Within RPBE against the same mixture relaxed again, SnV2C MAX phase [P63/mmc, #194] (compare: mixture) is found to have a RPBE energy relative to the mixture of competing phases of 41 meV per atom.
Within RPBE against the same mixture relaxed again, cubic NiCoFe2 [Fm-3m, #225] (compare: mixture) is found to have a RPBE energy relative to the mixture of competing phases of 87 meV per atom.
Within RPBE against the same mixture relaxed again, LuZrCdTl5 [P4/mmm] (compare: mixture) is found to have a RPBE energy relative to the mixture of competing phases of 63 meV per atom.
Within RPBE against the same mixture relaxed again, tetragonal Al4Si3O12 [I-42d, #122] (compare: mixture) is found to have a RPBE energy relative to the mixture of competing phases of 30 meV per atom.
tetragonal ZnHf2Ge2As2 [P-4m2, #115] (compare: mixture) was studied in RPBE against the same mixture relaxed again, where its RPBE energy relative to the mixture of competing phases equals 42 meV per atom.
Within RPBE against the same mixture relaxed again, rhombohedral Sn2GeAs2 [R-3m, #166] (compare: mixture) is found to have a RPBE energy relative to the mixture of competing phases of 94 meV per atom.
Within RPBE against the same mixture, monoclinic WHfRbCsB2O9 [P21, #4] (compare: mixture) is found to have a RPBE energy relative to the mixture of competing phases of -24 meV per atom.
rhombohedral Ag4SrSb2 [R-3m, #166] (compare: mixture) was studied in RPBE against the same mixture, where its RPBE energy relative to the mixture of competing phases equals 9 meV per atom.